First-principles data

Formula	Symmetry	System	Method	Result
anti-NiAs-type niobium mononitride	-	As dopant on a N site, 1 of 18 replaced	r2SCAN	density of states within about 0.4 eV of the Fermi level 0.222 states/eV per atom
RhPdBaGe2	No. 119	-	vdW-DF2	density of states within about 0.4 eV of the Fermi level 0.615 states/eV per atom
Ga4V2Zr	No. 139	Hf dopant on a Zr site, 1 of 4 replaced	PBEsol	density of states within about 0.4 eV of the Fermi level 0.476 states/eV per atom
RuNbK2O6	No. 225	-	r2SCAN	density of states within about 0.4 eV of the Fermi level 0.497 states/eV per atom
SnHf4AsN2	No. 187	W dopant on a Hf site (site 2 of 2), 1 of 16 replaced	N12	density of states within about 0.4 eV of the Fermi level 0.384 states/eV per atom
AgAuHf	No. 129	-	MS-B86bl	density of states within about 0.4 eV of the Fermi level 0.404 states/eV per atom
Ga2CuV	No. 123	neutral vacancy on the Cu sublattice, 32 atoms/cell	HSE06	density of states within about 0.4 eV of the Fermi level 0.257 states/eV per atom
Ba2Pd4SbBi3	No. 21	Si dopant on a Bi site (4-fold site), 1 of 9 replaced	HSE06	density of states within about 0.4 eV of the Fermi level 0.415 states/eV per atom
Sc4FeCoSi2Ge2	Cm	-	vdW-DF3-opt2	density of states within about 0.4 eV of the Fermi level 0.664 states/eV per atom; energy of mixing from Sc2FeSiGe and Sc2CoSiGe in the C2/m structure 0.135 meV/atom
Co8Ta3Ti	No. 115	neutral vacancy on the Ta sublattice (next to 12 Co and 4 Ta), 24 atoms/cell	r²SCAN+rVV10	density of states within about 0.4 eV of the Fermi level 1.086 states/eV per atom; spin polarisation near the Fermi level -17.01 %; net spin moment of the cell 19.41 μB; largest spin moment on one atom 1.510 μB
IrCo3Ag3Cu	P-4m2	-	PBEsol	density of states within about 0.4 eV of the Fermi level 1.047 states/eV per atom; spin polarisation near the Fermi level -62.83 %; largest spin moment on one atom 1.824 μB
Pt5Ag7	Pm	-	r2SCAN	density of states within about 0.4 eV of the Fermi level 0.438 states/eV per atom
W8Ge2GaSi13	No. 8	pair arrangement: intermediate	rev-vdW-DF2	density of states within about 0.4 eV of the Fermi level 0.204 states/eV per atom
Sr2CuO3 (distrontium cuprate)	No. 71	Si dopant on a Cu site, 1 of 5 replaced	r²SCAN+SOC	density of states within about 0.4 eV of the Fermi level 0.140 states/eV per atom
HfV3Al2C2	P3m1	Ti substituting for V (site 3 of 3), 1 in 12	HSE06	density of states within about 0.4 eV of the Fermi level 0.373 states/eV per atom
Ni2TaTiSi2	No. 38	-	PBEsol	density of states within about 0.4 eV of the Fermi level 0.637 states/eV per atom
AlPd2Ba	No. 166	Pb dopant on an Al site, 1 of 8 replaced	HISS	density of states within about 0.4 eV of the Fermi level 0.424 states/eV per atom
Au2RhY	No. 139	neutral Y-on-Au antisite, 36 atoms/cell	N12	density of states within about 0.4 eV of the Fermi level 0.366 states/eV per atom
Nb2V3Rh	P63/mmc	-	BEEF-vdW	density of states within about 0.4 eV of the Fermi level 1.122 states/eV per atom
W3Rh5	Amm2	-	HSE06	density of states within about 0.4 eV of the Fermi level 0.578 states/eV per atom
CsCl-type MnNi	-	-	r2SCAN	density of states within about 0.4 eV of the Fermi level 0.491 states/eV per atom; spin polarisation near the Fermi level -36.20 %; largest spin moment on one atom 3.879 μB
Ti4Si2CN	No. 164	neutral N-on-C antisite, 32 atoms/cell	PBEsol	density of states within about 0.4 eV of the Fermi level 0.407 states/eV per atom
L1₁-ordered CuPt	-	-	HISS	density of states within about 0.4 eV of the Fermi level 0.342 states/eV per atom
Hf5AlSn2	C2/c	neutral Al vacancy, 32-atom cell	r²SCAN+SOC	density of states within about 0.4 eV of the Fermi level 0.876 states/eV per atom